DFT results

FeB-type TiSi (#62) by r2SCAN => magnetization M 0.00 μB/atom
tetragonal LiSrSCl (#123) by r2SCAN => magnetization M 0.00 μB/atom
hexagonal Sr₂CaGa₆ (#191) by r2SCAN => magnetization M 0.00 μB/atom
hexagonal NaMgBi (#189) by r2SCAN => magnetization M 0.00 μB/atom